Simulation summary

amorphous SiO₂ surface with an OH density of 4.1 nm⁻², reaction O-H* + SiMe3(OEt) → O-SiMe3* + EtOH (first ligand exchange), 1.45 nm² slab cell by transition-state theory on HSE06-D3(BJ)//r2SCAN+rVV10 (remark: r2SCAN+rVV10 missed its lab check on barriers; one patch of a glass that a learned potential made) → log10 of the rate constant in s⁻¹ from the adsorbed state at 100 °C -7.0, log10 of the rate constant in s⁻¹ from the adsorbed state at 200 °C -3.1, log10 of the rate constant in s⁻¹ from the adsorbed state at 300 °C -0.5, log10 of the rate constant in s⁻¹ from the adsorbed state at 400 °C 1.3
the gas-phase dissociative electron attachment e⁻ + SiI(NMe2)2 → Si(NMe2)2 + I⁻ by PBE0-D3(BJ)//ωB97X-D3(BJ) (remark: not checked against measurements) → 0 K thermochemical threshold energy -1.24 eV
Si(111) covered by 1 ML H (one per top Si atom), etch step (*Si)SiF3 → *SiF + SiF2(g) (SiF2 leaving), lateral cell area of 1.15 nm² by transition-state theory on rev-vdW-DF2//r2SCAN+rVV10 (remark: r2SCAN+rVV10 missed its lab check on barriers; the products lie above the transition state) → log10 of the barrier-crossing rate constant in s⁻¹ at 25 °C -20.0, log10 of the barrier-crossing rate constant in s⁻¹ at 250 °C -5.7, log10 of the barrier-crossing rate constant in s⁻¹ at 600 °C 1.9
ZnO (P63mc) with In on 2.78% of the Zn sites (1.2×10²¹ cm⁻³), periodic array of neutral dopants, at the undoped r2SCAN lattice, no spin-orbit coupling by TASK on r2SCAN geometries (remark: not checked against measurements) → Fermi energy measured from the bottom of the conduction band 1.104 eV
electron-impact fragmentation of GeF₃Br gas into the cation GeF₂Br⁺ and the atomic anion F⁻ by ωB97M-V//ωB97X-D3(BJ) (remark: not checked against measurements) → 0 K thermochemical threshold energy 10.97 eV
bare Ir(111), C atom (bonded to 2 H, C and S) of intact adsorbed EtSH, coverage 0.98 per nm² by PBEsol ΔSCF on r2SCAN+rVV10 geometries (remark: not checked against measurements) → core-level C 1s binding-energy shift (relative to C bonded to 2 H, C and S in gaseous EtSH, after adding the adsorbate-free surface's work function) -1.07 eV
Hf₀.₅Zr₀.₅O₂ (polar orthorhombic, Pca2_1) co-doped with La on 3.12% and Y on 3.12% of cation sites, with charge-compensating vacancies on 1.56% of the O sublattice, fully relaxed (zero stress), one Hf₁₅Zr₁₅LaYO₆₃ SQS realization, single ferroelectric domain, Voigt axes 1 ∥ long lattice vector and 3 ∥ P counted from fluorite by r2SCAN+rVV10 (remark: not checked against measurements) → 33 component of the piezoelectric strain tensor d -2.8 pm/V, 31 component of the piezoelectric strain tensor d -1.7 pm/V, 32 component of the piezoelectric strain tensor d -3.2 pm/V, 15 component of the piezoelectric strain tensor d -2.5 pm/V, 24 component of the piezoelectric strain tensor d 7.1 pm/V, effective thin-film piezoelectric constant d33,f, clamped in plane, along c -4.35 pm/V
the reaction AlCpI* → Al(Cp)* + I* on Al/Co-terminated CoAl(110) by optB88-vdW//rev-vdW-DF2 (remark: this method puts whole depositions too far uphill) → reaction energy at infinite separation of the adsorbed species -0.41 eV
substitutional Cl on Ni sites at the Σ3 (112)[11̄0] STGB in CsCl-structured NiAl, with 1.24 solute atoms per square nanometre by r2SCAN + Landauer transport (remark: this method missed its lab check on pure metals' clean boundaries) → Δγ_GB (specific resistance change from the clean GB) 0.201 fΩ m², AR 0.491 fΩ m², 1 − T̄ (T̄ = mean electron transmission probability) 33.9 %, area-normalised Landauer conductance, G/A 0.6913 ×10¹⁵ S/m²
the gas-phase dissociation ZnClBr⁺ → ZnCl + Br⁺ by ωB97M-V//ωB97X-D3(BJ) (remark: not checked against measurements) → energy change on dissociation at 0 K 4.62 eV
Si₃Ge (P-4m2) with a substitutional C concentration of 7.5×10²⁰/cm³ (6.25% of Ge lattice sites), long-range-ordered alloy, periodic impurities in the neutral charge state, lattice vectors from r2SCAN before doping, defect point group -42m by r²SCAN (remark: not checked against measurements) → average C nearest-neighbor distance 2.023 Å, distance of C from the ideal lattice position 0.00 Å, mean bond distance between the atom to be replaced and its first neighbours in the perfect host crystal 2.396 Å
short-circuited metal-ferroelectric-metal capacitor of P4mm PbTiO₃(001) with RuO₂-terminated SrRuO₃(001) as the metal, 17 cation planes thick, ending in PbO, cubic perovskite SrRuO3 strained to fit the film, abrupt single-domain model, with Sr in place of all the outermost cations at its top interface, polarized toward the top interface, at the interface that the polarization points away from by r2SCAN+rVV10 (remark: not checked against measurements) → N_contacts/A for O(film)–Ru(electrode) 6.6 per nm², shortest distance from a film oxygen atom to an electrode ruthenium atom 1.96 Å, average O(film)–Ru(electrode) bond length 1.96 Å
gas-phase dissociative ionization e⁻ + B(OiPr)3 → B(OiPr)2 + OiPr⁺ (rearranged) + 2 e⁻ by PBE0-D3(BJ)//ωB97X-D3(BJ) (remark: not checked against measurements) → 0 K thermochemical threshold energy 11.23 eV
gas-phase ion-pair formation e⁻ + GeMe3Et → GeMe3⁺ + C2H5⁻ + e⁻ by ωB97M-V//ωB97X-D3(BJ) (remark: not checked against measurements) → 0 K thermochemical threshold energy 9.75 eV
SrNi3Ge2 in P63/mmc, (10-11) top surface, current along [-12-10], single crystal with fully diffuse surfaces by r2SCAN + a Boltzmann size-effect model (remark: not checked against measurements; its bulk resistivity comes from a calculation that missed its lab check) → 295 K resistivity of a 5 nm-thick film 19.6 μΩ-cm, 295 K resistivity of a 10 nm-thick film 14.0 μΩ-cm, 295 K resistivity of a 20 nm-thick film 11.0 μΩ-cm
hydroxylated (1̄11) surface of monoclinic HfO₂ with 2.3 terminal and 2.3 bridging OH groups per nm², C atom (bonded to H, N and C, and to Hf of the surface) of intact adsorbed pyrrole, adsorbate coverage of 0.76 per nm² by r2SCAN on r2SCAN+rVV10 geometries → ground-state Bader charge of C 0.12 e, Bader charge of C with the core hole (hole charge included) -0.85 e, Bader electron gain ΔN of the adsorbate in response to core ionization (overestimates the transferred charge) 0.15
TiBr₂* decomposition to TiBr* + Br* on the Si termination of C49-TiSi₂(021) in the a < c < b cell setting by rev-vdW-DF2 (remark: this method puts whole depositions too far uphill) → reaction energy at infinite separation of the adsorbed species -0.33 eV
amorphous In-Ga-Zn oxide (In:Ga:Zn = 1:1:2), In atom (bonded to 6 O; 2.71 Å from the defect) at interstitial H (charge +1; as a hydroxyl; nearest metals Zn at 2.2 Å, Zn at 2.5 Å, Zn at 2.5 Å, In at 2.7 Å and Zn at 3.1 Å) by r²SCAN (remark: not checked against measurements; a learned potential made the glass; without the cell's charged background, about 0.2 eV higher per unit of positive charge; with the core hole its sign may differ) → initial-state indium 1s core-electron binding energy minus its mean value in the film without defects -0.26 eV, In 1s binding energy shift in the initial-state approximation, relative to the same atom without the defect 0.39 eV
aqueous cleavage of the Ti-N bond of Ti(NH2)3-NHTi(NH2)3 (a cluster model of a nitrogen-rich nitride of Ti) by HF2⁻, 3 additional explicit water molecules, 1 M etchant, pathway in which the metal first binds the incoming group by r2SCAN-D4/SMD//B3LYP-D4 (remark: this method missed its lab check; includes the metal's uptake of water; the metal may hold too few waters; forms with a further bridge, which can be much lower, were left out) → Gibbs energy change ΔG for forming the prereaction complex from the separated reactants at 25 °C -340.0 kJ/mol, ΔG‡(TS1) vs. separated reactants (Ti–F formation, 25 °C) -321.7 kJ/mol, ΔG(INT) relative to isolated reactants (bond unbroken, new metal-bound group other than H₂O, T = 25 °C) -363.3 kJ/mol, ΔG_TS2 relative to the free reactants (Ti-N breaking, T = 25 °C) -333.7 kJ/mol, ΔG_PC relative to isolated reactants (T = 25 °C) -399.5 kJ/mol
electron-impact fragmentation of GeFI₃ gas into the cation GeI₃⁺ and the atomic anion F⁻ by B2GP-PLYP-D3(BJ)//ωB97X-D3(BJ) (remark: not checked against measurements) → 0 K thermochemical threshold energy 8.92 eV
S + La system (two neutral atoms in free space), lowest-energy electronic solution found, vs. two non-interacting atoms by scalar-relativistic CCSD(T) (remark: not checked against measurements) → interaction energy ΔE_int at 0.4 Å 2899.3 eV, interaction energy ΔE_int at 0.45 Å 2106.4 eV, interaction energy ΔE_int at 0.5 Å 1576.3 eV, interaction energy ΔE_int at 0.6 Å 913.5 eV, interaction energy ΔE_int at 0.7 Å 549.9 eV, interaction energy ΔE_int at 0.8 Å 355.1 eV
Ag in Fm3̄m, pure shear stress on the (110) plane in the [11̄0] direction by r²SCAN → relative volume change at 1.4% shear strain 0.0 %, relative volume change at 3.5% shear strain 0.0 %, relative volume change at 7% shear strain 0.1 %, relative volume change at 10.5% shear strain 0.2 %, relative volume change at 12.2% shear strain 0.3 %, relative volume change at 14% shear strain 0.3 %
RhSi in P2₁3, freestanding [100]-oriented nanowire, 1.06 nm in diameter,, 32 atoms per unit cell, composition Rh₁₆Si₁₆ by r²SCAN (remark: not checked against measurements) → E − E_bulk per atom at 0 K 0.527 eV per atom, (E − E_bulk)/A at 0 K (A the nominal surface area) 1.73 J m⁻²
amorphous InGaZnO4, Zn atom (bonded to 6 O; 3.46 Å from the defect) at an O vacancy (charge 0; the missing O was bonded to 2 In and 2 Ga; nearest metals In at 1.6 Å, Ga at 2.0 Å, Ga at 2.4 Å, In at 2.6 Å and Zn at 2.9 Å) by HSE06 on r2SCAN geometries (remark: such values missed their lab check; a learned potential made the glass) → ⁶⁷Zn quadrupolar coupling constant C_Q -12.8 MHz